Simulation summary

[optB88-vdW//rev-vdW-DF2] surface reaction CHCHCHCHCC(ads) + O(ads) → CHCCHCHCC(ads) + OH(ads) on Mo(110) (remark: the same calculation in rev-vdW-DF2 missed its lab check; a lower path, on which other bonds change too, may exist): activation barrier from the separately adsorbed reactants = 1.77 eV